With r²SCAN, we obtain for Sc₆PdSn₂ (P6̄2m) a calculated band gap with spin-orbit coupling of 0.00 eV.

With r2SCAN+rVV10, we obtain for In₄SnTe₃ (I4/mcm) a calculated band gap with spin-orbit coupling of 0.00 eV.

Calculations on Cs₄InSbBr₁₂ (P4/mmm) with HSE yield a calculated band gap with spin-orbit coupling of 0.93 eV.

Calculations on Sr₂EuTl₃ (P4/mmm) with r²SCAN yield a calculated band gap with spin-orbit coupling of 0.00 eV.

Calculations on KCuCm2Se4 (Cmcm) with r2SCAN+rVV10 yield a calculated band gap with spin-orbit coupling of 1.08 eV.

Calculations on La₂PtAs (Cmcm) with r2SCAN+rVV10 yield a calculated band gap with spin-orbit coupling of 0.00 eV.

Calculations on Sr₃Ca₄Sn₃N₂ (Cmmm) with r²SCAN yield a calculated band gap with spin-orbit coupling of 0.00 eV.

Calculations on YSc₃Au₂ (Pmc2₁) with r²SCAN yield a calculated band gap with spin-orbit coupling of 0.00 eV.

Calculations on Y₈Ge₃CTe₄ (R3̄m) with r2SCAN+rVV10 yield a calculated band gap with spin-orbit coupling of 0.00 eV.

With r2SCAN+rVV10, we obtain for Cs₃ThNp₂Se₆ (C2/m) a calculated band gap with spin-orbit coupling of 0.00 eV.

With r2SCAN+rVV10, we obtain for PtV₂Te₆ (C2/m) a calculated band gap with spin-orbit coupling of 0.00 eV.

Calculations on La₂PdPt₃P₄ (P4̄m2) with HSE yield a calculated band gap with spin-orbit coupling of 0.00 eV.

Calculations on FePt₂Cu₃ (Fddd) with r²SCAN yield a calculated band gap with spin-orbit coupling of 0.00 eV.

Calculations on PdInSn2 (P21/m) with r²SCAN yield a calculated band gap with spin-orbit coupling of 0.00 eV.

With r²SCAN, we obtain for Hf₄Fe₂Ga₅ (P2/m) a calculated band gap with spin-orbit coupling of 0.00 eV.

With r²SCAN, we obtain for Ba₅Au₂Ga₂ (Cmce) a calculated band gap with spin-orbit coupling of 0.00 eV.

Calculations on MnRhAu₂ (I4̄m2) with r²SCAN yield a calculated band gap with spin-orbit coupling of 0.00 eV.

Calculations on BiCu₂Te₂ (P6₃/mmc) with HSE yield a calculated band gap with spin-orbit coupling of 0.00 eV.

With r²SCAN, we obtain for Zr₂SbS (R3m) a calculated band gap with spin-orbit coupling of 0.00 eV.

With HSE, we obtain for SrIr₄SnP₂ (P4/mmm) a calculated band gap with spin-orbit coupling of 0.00 eV.

Calculations on ThRhAs (P6₃mc) with HSE yield a calculated band gap with spin-orbit coupling of 0.00 eV.

Calculations on Y₅PtTe₄ (I4/mmm) with r2SCAN+rVV10 yield a calculated band gap with spin-orbit coupling of 0.00 eV.

With HSE, we obtain for La2Ni4SbP3 (P-4m2) a calculated band gap with spin-orbit coupling of 0.00 eV.

With r²SCAN, we obtain for Sr₄RhSb (C2/c) a calculated band gap with spin-orbit coupling of 0.00 eV.